Within PET-OMat-S (machine-learned potential), W6GaAl [Pm-3] is found to have a cell volume per atom of 15.7 A^3/atom.